DFT results

According to rev-vdW-DF2, the reaction CH2N* → CH2* + N* on Co/Si-terminated CoSi2(110) has a C-N distance in the transition state (breaking bond) of 2.16 Å, a magnitude of the transition state's imaginary frequency (rigid slab) of 320 cm-1, a net Bader charge on the adsorbate in the transition state of -2.06 e and a zero-point correction to the forward barrier of -0.08 eV.